{"compound": "TaWV2Ge2", "space_group": "P4mm", "method": "r2SCAN", "formation energy [eV per atom]": -0.2}
{"compound": "disodium hexafluorozirconate (Na2ZrF6)", "space_group": "P-62m", "method": "r2SCAN+D3(BJ)-ATM", "remark": "doubtful", "orientationally averaged effective hole mass (harmonic average) [m_0]": 4.988}
{"compound": "GaAl3N4", "space_group": "P3m1", "method": "LDA", "volume [A^3/atom]": 10}
{"compound": "Cu2SiTe3", "space_group": "Cm", "method": "PBEsol", "density of states within about 0.4 eV of the Fermi energy [states/eV per atom]": 0.184, "maximum zone-centre phonon frequency ω_max of the modelled cell [cm⁻¹]": 350.1}
{"compound": "Ba2ScO4", "space_group": "I4/mmm", "method": "HSE06", "calculated energy band gap [eV]": 0.0}
{"compound": "Na4SSe", "space_group": "P4/mmm", "method": "mBEEF", "calculated smallest direct gap [eV]": 3.272}
{"compound": "SnB", "space_group": "R3m", "method": "PET-OMat-S (machine-learned potential)", "volume [A^3/atom]": 17}
{"compound": "Hf2Ta2C3", "space_group": "I4/mmm", "method": "AM05", "density of states within about 0.2 eV of the Fermi energy [states/eV per atom]": 0.554}
{"compound": "Ba4Au2AsP", "space_group": "P2/m", "method": "PBEsol", "volume [A^3/atom]": 35}
{"compound": "A15 Mo3Sn", "space_group": "Pm-3n", "method": "TM", "formation energy [eV per atom]": -0.1}
{"compound": "Mg2HgZnSe4", "space_group": "R3m", "method": "PBEsol", "remark": "without LO-TO splitting", "highest-frequency Γ mode without LO–TO splitting [cm⁻¹]": 313}
{"compound": "B2NP", "space_group": "R3m", "system": "under biaxial strain of +4.5% in the (10-10) plane, other dimensions fixed", "method": "r2SCAN", "calculated energy band gap [eV]": 0.4}
{"compound": "AgIn2AsSe2", "space_group": "I-4m2", "method": "PET-OMAD-S (machine-learned potential)", "lowest zone-centre optic mode frequency (negative when imaginary) [cm⁻¹]": 37.30}
{"compound": "AgGaSTe", "space_group": "I212121", "method": "MS-PBEl", "volume [A^3/atom]": 26}
{"compound": "Be2C3", "space_group": "Pnnm", "method": "vdW-DF3-opt1", "calculated energy band gap [eV]": 1.0}
{"compound": "SnSiGe2", "space_group": "Pm", "method": "r2SCAN", "volume [A^3/atom]": 25}